Calculated properties

Formula	Case	Method	Remark	Smallest of the three pseudocubic lattice parameters [Å]	Intermediate pseudocubic lattice constant [Å]	Long-axis lattice parameter of the pseudocubic cell [Å]
Ce:HfO2 in the antipolar Pbca phase, 12.5 cation% Ce	ε_xx = ε_yy = 0% referred to the polar phase's (111) plane, this phase's own lowest-energy orientation, one SQS realization, Hf28Ce4O64	r2SCAN+rVV10	not checked against measurements	5.065	5.109	5.262
polar orthorhombic (Pca21) HfO2 with Nd on 6.25% of the cation sites and compensating vacancies on 1.56% of the O sites	clamped to the polar phase's (111) plane at 0% biaxial strain, in its own lowest orientation, one quasi-random Hf30Nd2O63 cell	LDA	not checked against measurements	5.002	5.041	5.201